DFT results

## clean α-Al2O3(0001), surface Al atom (bonded to 3 O, and to I of the adsorbate; 0.3 Å above the adsorbate-free surface's top heavy atom) beside intact adsorbed SiH2I2, coverage = 0.73/nm2
HSE06 ΔSCF on r2SCAN+rVV10 geometries results
remark: its lab check passed, but had no case like this; at best metastable, as a reacted form is lower
core-level Al 2p3/2 binding-energy shift (relative to the substrate's own line): 0.23 eV